First-principles data

Within phonons alone in r2SCAN, at 300 K, GaMg (I4₁/a, No. 88) is found to have a r2SCAN electron mean free path at 300 K, including any spin-orbit correction of 7.6 nm and a phonon contribution to the electrical resistivity at 300 K at the r2SCAN level, with any spin-orbit coupling (SOC) correction included of 23.37 μΩ·cm.